| Formula | Space group | System | Theory | Remark | Result |
|---|---|---|---|---|---|
| breakup of surface-bound (CH3)2NNH2 into adsorbed N(CH3)2 and NH2 fragments on the (111) face of rhodium already carrying 9.9 CO per square nanometer | - | surface cell area 1.01 nm² | harmonic transition-state theory on RPBE//rev-vdW-DF2 | the surface itself rearranges; the layer rearranges into a higher form than its reference, and a lower one may exist; the saddle is mainly another motion than the bond's breaking; may be too fast, as any rise to the separated fragments isn't counted; the reactant is unbound in this method, so this means little | log10 kf(200 °C) in s⁻¹ -0.6; log10 kf(300 °C) in s⁻¹ 2.0; log10 kf(400 °C) in s⁻¹ 3.9 |
| reaction Ir(MeCp)(cod)* → Ir(cyclo[C(CH2)CHCHCHCH])(cod)* + H* on Ir(111) precovered with 5.6 NH per nm² | - | 1.61 nm² cell, cod: 1,5-cyclooctadiene | harmonic transition-state theory on optB88-vdW//rev-vdW-DF2 | the same calculation in rev-vdW-DF2 missed its lab check on clean surfaces' barriers; the layer has a lower arrangement that the search missed; the barrier may be too high, as the path starts above the reactants' lowest state; the search may have missed a lower arrangement of the layer; any barrier to entering the layer is left out; may be too fast, as any rise to the separated fragments isn't counted | log10 of the reactive uptake coefficient at 300 °C, excluding site blocking by the layer -5.5 |
| 2H-AlN | - | substitutional zirconium impurity at the aluminum site next to a native nitrogen interstitial, defect charge of -2 | DFT-r2SCAN | - | Bader charge on a single N atom at 3.0 Å from the defect centre -2.35 e; Bader charge on a single Al atom at 3.0 Å from the defect centre 2.42 e; Bader charge on a single Al atom at 3.3 Å from the defect centre 2.40 e; mean Bader charge per atom for 2 N atoms lying 3.4 Å from the defect center -2.39 e; Bader charge on a single Al atom at 3.5 Å from the defect centre 2.39 e; Bader charge on a single Al atom at 4.7 Å from the defect centre 2.39 e |
| low-cristobalite SiO2 (101) facet terminated by single silanols at 4.9/nm² | - | C atom (in C6H18N3Zr; bonded to 2 H, N and C; one of 2 alike) of the adsorbed product of the step O-Zr(NEtMe)3* + NH3 → O-Zr(NH2)(NEtMe)2* + HNEtMe (earlier: Zr(NEtMe)4 binds at O-H and loses NEtMe as HNEtMe), at a coverage of 0.61/nm² | r²SCAN ΔSCF on r²SCAN+rVV10 geometries | not checked against measurements; the product may have lower forms | ΔEB C 1s (ref. C bonded to 2 H, N and C in gaseous TEMAZ) -0.09 eV; initial-state part of the C 1s shift (relative to C bonded to 2 H, N and C in gaseous Zr(NEtMe)4) 0.49 eV; final-state (screening) part of the C 1s shift (relative to C bonded to 2 H, N and C in gaseous Zr(NEtMe)4) -0.58 eV |
| first transition state in the aqueous cleavage of the Si-C bond of Si(OH)3-C6H5 (a cluster model of a low-k film, as made or after a plasma) by acid hydrolysis with H3O⁺ | - | 3 further explicit waters, etchant at 1 mol/L, direct path with no adduct; at this point: H transfer | B3LYP-D4/C-PCM | - | length of the Si–C bond to the leaving group 1.925 Å; imaginary frequency (absolute value) 640 cm^-1 |
| wurtzite ZnO | - | substitutional platinum impurity at the zinc site, total spin moment of 2 μB in the +2 charge state and 1 μB in the +1 charge state | DFT-r2SCAN | the spin is unsure; such energies were too low in their lab check | vertical transition energy for radiative electron capture, initial charge state +2 0.48 eV; vertical photoionisation energy for hole release from charge state +2 0.78 eV |
| hydroxylated (-111) surface of monoclinic HfO2 with 2.3 terminal and 2.3 bridging OH groups per nm² | - | C atom (in C12H30N4W; bonded to N and 3 C; C-N 1.44 Å, C-C 1.53 to 1.54 Å) of reacted W(NtBu)2(NMe2)2 (turned into C12H31N4OW (with OH from the slab, on Hf and O)), at a coverage of 0.57/nm² | r²SCAN on r²SCAN+rVV10 geometries | other products may be lower | ground-state partial charge on C from Bader analysis 0.45 e; atoms-in-molecules (AIM) charge on C with the core vacancy present and its charge counted -0.67 e; screening electrons gained by the adsorbate with the core hole (Bader count, which overstates charge transfer) 0.19 |
| Cl at an interstitial site in amorphous Ga-Zn oxide (Ga:Zn = 1:5 at. ratio) | - | at a site where it is a chloride anion at net charge -1, Cl bound to Zn neighbors at 2.35 and 2.47 Å, electron chemical potential at the CBM, μ_Cl = ½μ(Cl2) | DFT-HSE06 | a learned potential made the glass; not checked against measurements; one site in one model; includes a lasting rearrangement of the glass | ΔEf (charge -1) -0.86 eV |
| pristine GaN(10-10) | - | F atom (bonded to W; F-W 1.95 Å; one of 2 alike) of intact adsorbed WF6, at a coverage of 1.01/nm² | PBEsol ΔSCF on r²SCAN+rVV10 geometries | not checked against measurements; partly dissociated, with a bond stretched by over 18%; less sure, as electrons probably drifted into a level that the hole pulls down | F 1s core-level shift (CLS) from the line of F bound to W in gas-phase WF6 -3.57 eV |
| InSb(110) surface without adsorbates | - | reaction Ga(C2H5)3(g) → Ga(C2H5)2* + C2H5* (dissociative adsorption; Ga(C2H5)2 goes to the Sb atom and C2H5 to the In atom) at two bonded surface atoms (bare In and bare Sb), 1.80 nm² surface cell | RPBE//r²SCAN+rVV10 | r2SCAN+rVV10 missed its lab check on barriers | activation energy from the adsorbed state 0.26 eV; ETS relative to separated reactants 0.77 eV; reverse activation energy 0.70 eV; ΔE‡_overall, largest rise from any state to a subsequent one 0.77 eV |
| CH3CH2I* dissociation to C2H5* and I* on the PhEt-covered Mo(110) surface (1.7 PhEt/nm²) | - | 1.75 nm² cell, PhEt: ethylbenzene | rev-vdW-DF2 | this method missed its lab check on clean surfaces' barriers; a structure isn't fully relaxed; the search may have missed a lower arrangement of the layer | activation energy from the adsorbed reactant 0.30 eV; reverse Ea relative to isolated adsorbed products 2.35 eV |
| amorphous In-Ga oxide (In:Ga = 1:5) | - | Ga atom (neighbours O at 1.84, 1.84, 1.85 and 1.87 Å; nearest metal Ga at 3.06 Å; 4.77 Å from the defect) at an O vacancy with one H 3.1 Å away (charge 0; as a hydroxyl; the missing O was bonded to 1 In and 2 Ga; the metals nearest to the vacant site are Ga at 1.5 Å, Ga at 1.5 Å, Ga at 3.0 Å, In at 3.0 Å and In at 3.4 Å) | LAK on r²SCAN geometries | not checked against measurements; a learned potential made the glass; the isotropic part lacks core polarization; this form is never the stable one in HSE06 | ⁶⁹Ga isotropic hyperfine coupling constant 133 MHz; gallium-69 principal hyperfine value of least magnitude 130 MHz; gallium-69 principal hyperfine parameter A of intermediate magnitude 131 MHz; principal value of A(⁶⁹Ga) with the largest magnitude 139 MHz |
| 4H-SiC | P63mc, hexagonal | substitutional boron impurity at the silicon site next to a substitutional fluorine impurity at the carbon site, 4H polytype, charge +1, spin 1/2, on the hexagonal site of Si and the quasi-cubic site of C, about C1 symmetry, nucleus: Si with 1 F at 1.83 Å and 3 C at 1.83 to 1.85 Å, 3.47 Å from the atom with the most spin | DD-PBE0 on HSE06 geometries | this charge is never the stable one | N↑ − N↓ in the atom's Voronoi cell 0.037 electrons |
| monoclinic ZrO2 | - | substitutional silicon impurity at the zirconium site next to a native oxygen interstitial, charge -2, at a 3-fold site of O, C1 symmetry, local vibrational mode: the 3rd highest of 3 | DFT-r2SCAN | may lie within the host's longitudinal optical band | fractional contribution to the kinetic energy of the mode from one oxygen atom located 1.67 Å from the defect silicon 0.27; fractional contribution to the kinetic energy of the mode from one oxygen atom located 1.65 Å from the defect silicon 0.25; fractional contribution of the defect's silicon atom to the kinetic energy of the mode 0.25; fractional contribution to the kinetic energy of the mode from one oxygen atom located 1.63 Å from the defect silicon 0.07; fractional contribution to the kinetic energy of the mode from one oxygen atom located 1.68 Å from the defect silicon 0.02 |
| gaseous GaCl2(dmp) | - | name: dichloro(3-dimethylaminopropyl)gallium | binary-encounter-Bethe (BEB) theory on G0W0 levels//ωB97X-D3(BJ) | not checked against measurements | electron-impact total ionization cross section (TICS) at 70 eV 25.8 Å²; electron-impact total ionization cross section (TICS) at 100 eV 25.1 Å²; electron-impact total ionization cross section (TICS) at 200 eV 20.0 Å²; electron-impact total ionization cross section (TICS) at 500 eV 12.0 Å²; electron-impact total ionization cross section (TICS) at 1000 eV 7.35 Å² |
| a-InGaZnO4 (cooling rate 3 K/ps) | - | Ga atom (with a share of the trapped electrons; neighbours O at 1.85, 1.93 and 2.03 Å; nearest metal Ga at 2.54 Å; 1.59 Å from the defect) at an O vacancy with one H 2.2 Å away (charge -1; as H on metal; the missing O was bonded to 2 Ga and 1 Zn; the metals nearest to the vacant site are Ga at 1.6 Å, Ga at 1.6 Å, Zn at 2.1 Å, Ga at 3.2 Å and Zn at 3.4 Å) | LAK on r²SCAN geometries | such values missed their lab check; a learned potential made the glass; metals trap two of the electrons, and in HSE06 such forms are almost never as stable as charge +1 | ⁷¹Ga QCC (C_Q) -29.4 MHz; EFG asymmetry parameter η 0.54 |
| anatase TiO2 | I41/amd | Ni on Ti's site, charge +2, spin 1, about C2 symmetry, nucleus: O with 1 Ni at 1.84 Å and 2 Ti at 2.16 to 2.37 Å, with the most spin, mean of 2 alike | DD-PBE0 on HSE06 geometries | a lower, rearranged state exists | isotropic ¹⁷O hyperfine constant A_iso -25.6 MHz; anisotropic part b of the ¹⁷O hyperfine interaction (A∥ = a_iso + 2b) -63.9 MHz; ¹⁷O quadrupole coupling constant -12.1 MHz; N↑ − N↓ in the atom's Voronoi cell 0.892 electrons |
| interstitial H near the interface of amorphous HfO2 on amorphous SiO2 | - | 4.0 Å into the amorphous HfO2 from interface 1, bonded to 1 O at charge +2, bonded to 3 Hf at charge -1, Fermi level at the VBM of amorphous HfO2, against H2 molecules | DFT-HSE06 | one site in one model; not converged with the cell's size; not checked against measurements | ΔEf, charge state +2 -3.27 eV |
| the reaction AlH(CH3)2* → Al(CH3)2* + H* on Al/Sc-terminated Al3Sc(111) precovered with 10.3 Sc per nm² | - | 1.16 nm² cell | rev-vdW-DF2 | this method puts whole depositions too far uphill; the program warned about an electronic state; it may split as it lands | energy change of the surface reaction, each species adsorbed on its own -0.51 eV |
| amorphous In-Ga-Zn oxide (In:Ga:Zn = 2:1:1) | - | In atom (neighbours O at 2.11, 2.18, 2.22, 2.32 and 2.50 Å; H at 1.75 Å; nearest metal In at 3.17 Å; 1.75 Å from the defect) at interstitial H (charge -1; as H on metal; nearest metals In at 1.8 Å, In at 2.1 Å, In at 2.8 Å, Ga at 3.1 Å and In at 3.2 Å) | DFT-r2SCAN | such values missed their lab check, which had only other elements; a learned potential made the glass; usually not the lowest form at this charge | ¹¹⁵In quadrupolar coupling constant C_Q -390 MHz; EFG asymmetry parameter η 0.85 |
| (0001) LaF3 | - | ligand transfer F* + AlCl2(CH3) → Cl* + AlFCl(CH3), which hands Cl to a top La atom (originally bonded to 9 F), 1.33 nm² surface cell | r²SCAN+rVV10 | this method missed its lab check on barriers; a higher saddle may lie on the way; a lower path may exist; other bonds change too | activation energy from the adsorbed state 0.85 eV; transition state energy with respect to the separated reactants -1.38 eV; reverse reaction barrier with the products still adsorbed 1.36 eV; overall barrier including desorption (largest rise from any state to a later one) 2.40 eV |
| clean β-Si3N4 (0001) surface after reconstruction | - | one impact of a neutral 25 eV Cl atom, incidence angle 0° from the normal, aimed 0.1 Å from the highest Si, line passing an Si (0.6 Å below the top) at 0.10 Å and an N (at the top) at 1.66 Å, 0 K | RPBE molecular dynamics | not checked against measurements; one trajectory, not a mean | maximum depth d_max of Cl below the topmost host atom (negative above it) -0.60 Å; largest energy transferred to a single slab atom 14.02 eV |
| Zn_2 cluster on Ru(0001) fully covered with H occupying the fcc hollow sites | - | minimum-energy configuration found, non-reacted with the surface | r²SCAN+rVV10 | this method missed its lab check | energy gain per atom on clustering of isolated adatoms (positive if clustering is favourable) 0.35 eV; dissociation energy for loss of one atom as an isolated adatom 0.69 eV; formation energy per atom relative to the bulk metal 0.64 eV; Eb = (E_slab + n E_atom − E_cluster/slab)/n 1.05 eV |
| ZrAl3 | I4/mmm, tetragonal | D0₂₃, [001] uniaxial tensile stress, other stress components relaxed to zero | DFT-r2SCAN | not checked against measurements; in r2SCAN an instability sets in before the peak | ε_eng at peak tensile stress 17.5 % |
| H-covered Ge(111) with one adatom bound to each topmost Ge | - | etch step (*Ge)SiH2Cl + HF(g) → *GeH + SiH2ClF(g) (HF breaking the last Si-Ge back bond), 1.25 nm² surface cell | HSE06-D3(BJ)//r²SCAN+rVV10 | its k-points omit Γ, so the gap may be too wide | calculated gap between the highest occupied and lowest unoccupied levels of the thin slab before reaction, including surface states 1.82 eV; E_HOMO − E_vac of the slab before reaction -5.01 eV; lowest unoccupied level of the slab relative to the vacuum level before reaction -3.19 eV; calculated electronic gap of the thin slab model at the TS geometry, counting surface states 1.83 eV; calculated thin-slab band gap including surface states after the reaction step and removal of any gaseous product 1.82 eV; E_HOMO − E_vac of the slab (after the step, any gaseous product desorbed) -4.87 eV |
| interstitial H near the interface of GeO2 on Ge(001) | - | 7.7 Å into the Ge from interface 2, bonded to 2 Ge at charge +1, bonded to 1 Ge at charge -1 | DFT-HSE06 | one site in one model; its depth differs with its charge; this method missed its lab check | E(+1/-1) − EV, with EV of Ge 0.34 eV; CTL (+1/-1) depth below the Ge CBM 0.32 eV; Fermi level above the amorphous GeO2 VBM at which charge states +1 and -1 have equal formation energy 3.54 eV; EC − Et (+1/-1, a-GeO2) 1.65 eV |
| ordered ZnSe0.25S0.75 | P-43m, cubic | substitutional silicon impurity at the sulfur site, chemically ordered alloy, growth conditions giving the lowest formation energy, Δμ(Si) = 0 eV, Δμ(S) = -1.97 eV with respect to elemental Si and S | r²SCAN with HSE06 band edges | not checked against measurements | ΔEf(q = +3) with the Fermi energy at the VBM 0.92 eV; ΔEf(q = +2) with the Fermi energy at the VBM 1.34 eV; ΔEf(q = +1) with the Fermi energy at the VBM 1.88 eV; ΔEf(q = 0) with the Fermi energy at the VBM 2.59 eV; ΔEf(q = -1) with the Fermi energy at the VBM 4.28 eV; ΔEf(q = -2) with the Fermi energy at the VBM 6.71 eV |
| corundum (Al2O3) | - | cobalt interstitial, charge -1, atom: O with 3 Al at 1.84 to 1.90 Å and 1 Co at 1.85 Å, 1.9 Å from the defect | r²SCAN ΔSCF | such values missed their lab check | O 1s core-level shift relative to the perfect crystal -1.16 eV; initial-state contribution to the O 1s core-level shift relative to the perfect crystal -0.79 eV; ΔEB(O 1s) due to final-state effects (vs. the pristine host) -0.37 eV |
| amorphous InGaZnO_x (In/Ga/Zn molar ratio 1/3/6) | - | Zn atom (neighbours O at 1.90, 1.91, 1.92 and 2.33 Å; nearest metal Zn at 2.76 Å; 2.14 Å from the defect) at an O vacancy (charge +2; the missing O was bonded to 1 Ga and 3 Zn; nearest metals Zn at 2.0 Å, Zn at 2.1 Å, Zn at 2.1 Å, Ga at 2.5 Å and Zn at 3.2 Å) | r²SCAN ΔSCF | not checked against measurements; a learned potential made the glass; without the cell's charged background, about 0.2 eV higher per unit of positive charge | XPS chemical shift ΔEb of the Zn 2p level relative to its mean in the defect-free film 0.10 eV |
| coherently strained Si0.5Ge0.5 on (001) silicon | - | Ge vacancy (charge -1; spin moment 1 μB; 4.9 Å into the Si0.5Ge0.5 from the interface; nearest its centre are Si at 2.0 Å, Ge at 2.0 Å and Ge at 2.0 Å) in a stack | PBEsol on HSE06 geometries | atoms' shifts narrowly missed their lab check; one small model of the interface | initial-state Ge 2p XPS shift produced by the defect at a single atomic site 3.8 Å from its center -0.19 eV; mean defect-induced chemical shift of the silicon 2p binding energy (initial state, 2 atoms, lower-valued of 2 environments at 3.9 Å from the defect centre) -0.32 eV; defect-induced ΔEB(Si 2p) (initial state, averaged over 3 atoms 3.9 Å from the defect center, higher of 2 distinct values there) -0.22 eV; change in Ge 2p binding energy on introducing the defect (initial-state model, 2-atom average at 3.9 Å from the defect centre) -0.29 eV; initial-state Si 2p XPS shift produced by the defect at a single atomic site 4.4 Å from its center -0.17 eV |
| MoP | P-6m2, hexagonal | suspended (11-20)-oriented film, 1.13 nm in thickness,, 7 layers of atoms, upper face decorated with ordered hydrogen adatoms (5.6 nm⁻²), J ∥ [1-100], T = 300 K | RPBE on rescaled r²SCAN geometries | not checked against measurements; functionals differ widely on its moments; for the clean film: very sensitive to the Fermi level | ballistic conductance normalized to the clean-film value in the same crystallographic direction 1.06 |
| the gas-phase ligand exchange TaF5 + In(CH3)3 → Ta(CH3)F4 + In(CH3)2F | - | - | transition-state theory with Eckart tunneling on ωB97M-V//ωB97X-D3(BJ) | not checked against measurements; in ωB97M-V at 300 °C it's limited by the products' separation, so only an upper bound; overstated, as the saddle lies below the reactants | base-10 logarithm of the high-pressure-limit probability of reaction per collision at 100 °C -6.0; base-10 logarithm of the high-pressure-limit probability of reaction per collision at 200 °C -4.6; base-10 logarithm of the high-pressure-limit probability of reaction per collision at 300 °C -3.8; base-10 logarithm of the high-pressure-limit probability of reaction per collision at 400 °C -3.1 |